DFT results

r²SCAN-D4//ωB97X-D3(BJ) run on gas-phase dissociative ionization e⁻ + Au(CNMe) → Au⁺ + CNMe + 2 e⁻, CNMe: methyl isocyanide (remark: not checked against measurements) finished: thermochemical reaction threshold ΔE(0 K) = 10.95 eV
PBE0-D3(BJ)//ωB97X-D3(BJ) run on electron-impact fragmentation of SiCl2(PH3) gas into the cation SiCl(PH3)⁺ and the atomic anion Cl⁻ (remark: not checked against measurements) finished: thermochemical reaction threshold ΔE(0 K) = 7.28 eV
B2GP-PLYP-D3(BJ)//ωB97X-D3(BJ) run on electron-impact ionization of SnH2(C2H4)(g) with fragmentation (ion: SnH2⁺ as weakly associated fragments, neutral: C2H4, outgoing electrons: 2) (remark: not checked against measurements) finished: thermochemical reaction threshold ΔE(0 K) = 8.19 eV
ωB97M-V//ωB97X-D3(BJ) run on loss of Cl⁻ from TiCl2Br on gas-phase electron attachment to leave neutral TiClBr (remark: not checked against measurements) finished: thermochemical reaction threshold ΔE(0 K) = 0.76 eV
PBE0-D3(BJ)//ωB97X-D3(BJ) run on gas-phase SnH(NH2)⁺ production via e⁻ + SnH(NH2)2 → SnH(NH2)⁺ + NH2 + 2e⁻ (remark: not checked against measurements) finished: thermochemical reaction threshold ΔE(0 K) = 10.01 eV
PBE0-D3(BJ)//ωB97X-D3(BJ) run on gas-phase EI fragmentation pathway CH3CHFCH3 + e⁻ → CH3CHFCH2 + H⁺ + 2e⁻, parent molecule: 2-fluoropropane finished: thermochemical reaction threshold ΔE(0 K) = 17.86 eV
PBE0-D3(BJ)//ωB97X-D3(BJ) run on gas-phase dissociative ionization e⁻ + SnMe2Br → SnMe2⁺ + Br + 2 e⁻ (remark: not checked against measurements) finished: thermochemical reaction threshold ΔE(0 K) = 10.13 eV
CCSD(T)//ωB97X-D3(BJ) run on loss of Br⁻ from ReBr4 on gas-phase electron attachment to leave neutral ReBr3 (remark: not checked against measurements) finished: thermochemical reaction threshold ΔE(0 K) = -0.67 eV
ωB97M-V//ωB97X-D3(BJ) run on the gas-phase dissociative electron attachment e⁻ + Mo(OMe) → Mo⁻ + OCH3 (remark: not checked against measurements) finished: thermochemical reaction threshold ΔE(0 K) = 2.39 eV
r²SCAN-D4//ωB97X-D3(BJ) run on reaction ZrF4(py)(g) + e⁻ → ZrF3(py)(g) + F⁻(g), py: pyridine (remark: not checked against measurements) finished: thermochemical reaction threshold ΔE(0 K) = 3.06 eV
CCSD(T)//ωB97X-D3(BJ) run on gas-phase dissociative electron attachment e⁻ + Ir(allyl)2 → Ir(allyl)⁻ + allyl (remark: not checked against measurements) finished: thermochemical reaction threshold ΔE(0 K) = 2.75 eV
B2GP-PLYP-D3(BJ)//ωB97X-D3(BJ) run on the gas-phase dissociative ionization e⁻ + PO2H → P(O)H⁺ + O + 2 e⁻ (remark: not checked against measurements) finished: thermochemical reaction threshold ΔE(0 K) = 16.08 eV
ωB97M-V//ωB97X-D3(BJ) run on gas-phase ion-pair formation e⁻ + GeMe2(SiH3) → GeMe(SiH3)⁺ + CH3⁻ + e⁻ (remark: not checked against measurements) finished: thermochemical reaction threshold ΔE(0 K) = 9.82 eV
r²SCAN-D4//ωB97X-D3(BJ) run on gas-phase dissociative ionization e⁻ + MoCl5(NHMe2) → MoCl4(NHMe2)⁺ + Cl + 2 e⁻ (remark: not checked against measurements) finished: thermochemical reaction threshold ΔE(0 K) = 9.97 eV
r²SCAN-D4//ωB97X-D3(BJ) run on gas-phase ion-pair formation e⁻ + nBuOH → nPr⁺ (rearranged) + CH2OH⁻ + e⁻, parent molecule: 1-butanol (remark: not checked against measurements) finished: thermochemical reaction threshold ΔE(0 K) = 10.92 eV
r²SCAN-D4//ωB97X-D3(BJ) run on the gas-phase dissociative electron attachment e⁻ + IrClBr → IrCl⁻ + Br (remark: not checked against measurements; a ground state's spin is unsure) finished: thermochemical reaction threshold ΔE(0 K) = 1.74 eV
r²SCAN-D4//ωB97X-D3(BJ) run on gas-phase dissociative ionization e⁻ + CoCp(CO)(PH3) → CoCp(PH3) + CO⁺ + 2 e⁻ (remark: not checked against measurements; the double hybrid and the other functionals disagree) finished: thermochemical reaction threshold ΔE(0 K) = 15.83 eV
CCSD(T)//ωB97X-D3(BJ) run on dissociative electron attachment to gas-phase LaF yielding F⁻ and La (remark: not checked against measurements; includes a large, rough spin-orbit shift; spin-contaminated; an atom's spin-orbit lowering may be too small) finished: thermochemical reaction threshold ΔE(0 K) = 3.27 eV
r²SCAN-D4//ωB97X-D3(BJ) run on gas-phase dissociative ionization e⁻ + SnMeI3 → SnI3 + CH3⁺ + 2 e⁻ (remark: not checked against measurements) finished: thermochemical reaction threshold ΔE(0 K) = 12.46 eV
ωB97M-V//ωB97X-D3(BJ) run on H-atom loss on electron ionization of gaseous NHCl2 (products: NCl2⁺ + H + 2 e⁻) (remark: not checked against measurements) finished: thermochemical reaction threshold ΔE(0 K) = 13.38 eV
ωB97M-V//ωB97X-D3(BJ) run on gas-phase dissociative electron attachment e⁻ + SiMe2(NH2) → SiMe(NH2) + CH3⁻ (remark: not checked against measurements) finished: thermochemical reaction threshold ΔE(0 K) = 1.91 eV
ωB97M-V//ωB97X-D3(BJ) run on CH3CFCH3⁻ + F dissociation channel of electron attachment to an isolated CH3CF2CH3 molecule, parent molecule: 2,2-difluoropropane (remark: not checked against measurements) finished: thermochemical reaction threshold ΔE(0 K) = 5.08 eV
CCSD(T)//ωB97X-D3(BJ) run on gas-phase EI fragmentation pathway COF2 + e⁻ → FCO + F⁺ + 2e⁻ (remark: not checked against measurements) finished: thermochemical reaction threshold ΔE(0 K) = 22.50 eV
B2GP-PLYP-D3(BJ)//ωB97X-D3(BJ) run on electron-induced fragmentation of gas-phase ReI into I⁺, a neutral rhenium atom and 2 outgoing electrons (remark: not checked against measurements; includes a large, rough spin-orbit shift; a ground state's spin is unsure) finished: thermochemical reaction threshold ΔE(0 K) = 12.23 eV
B2GP-PLYP-D3(BJ)//ωB97X-D3(BJ) run on gas-phase dissociative electron attachment e⁻ + InMe(NHtBu) → In(NHtBu)⁻ + CH3 (remark: not checked against measurements) finished: thermochemical reaction threshold ΔE(0 K) = 0.63 eV
r²SCAN-D4//ωB97X-D3(BJ) run on gas-phase dissociative electron attachment e⁻ + ZrCl3(NHtBu) → ZrCl3⁻ + NHtBu (remark: not checked against measurements; a ground state's spin is unsure) finished: thermochemical reaction threshold ΔE(0 K) = 2.72 eV
r²SCAN-D4//ωB97X-D3(BJ) run on gas-phase dissociative electron attachment e⁻ + TaCl3(OMe) → TaCl2(OMe)⁻ + Cl (remark: not checked against measurements) finished: thermochemical reaction threshold ΔE(0 K) = 3.71 eV
r²SCAN-D4//ωB97X-D3(BJ) run on gas-phase Ir(CO)2(NO)⁺ production via e⁻ + Ir(CO)3(NO) → Ir(CO)2(NO)⁺ + CO + 2e⁻ (remark: not checked against measurements) finished: thermochemical reaction threshold ΔE(0 K) = 10.33 eV
ωB97M-V//ωB97X-D3(BJ) run on gas-phase ion-pair formation e⁻ + AlMe3(NMe3) → AlMe3⁻ + NMe3⁺ + e⁻ (remark: not checked against measurements) finished: thermochemical reaction threshold ΔE(0 K) = 9.09 eV
ωB97M-V//ωB97X-D3(BJ) run on H-atom loss on electron ionization of gaseous H3PO4 (products: HOPO2OH⁺ + H + 2 e⁻), parent molecule: phosphoric acid (remark: not checked against measurements) finished: thermochemical reaction threshold ΔE(0 K) = 15.41 eV
B2GP-PLYP-D3(BJ)//ωB97X-D3(BJ) run on electron-impact fragmentation of NiCl2(NH3) gas into the cation NiCl(NH3)⁺ and the atomic anion Cl⁻ (remark: not checked against measurements) finished: thermochemical reaction threshold ΔE(0 K) = 7.60 eV
CCSD(T)//ωB97X-D3(BJ) run on gas-phase EI fragmentation pathway RhOI2 + e⁻ → RhOI + I⁺ + 2e⁻ (remark: not checked against measurements; some of this molecule's thresholds have a large triples correction; includes a large, rough spin-orbit shift) finished: thermochemical reaction threshold ΔE(0 K) = 12.28 eV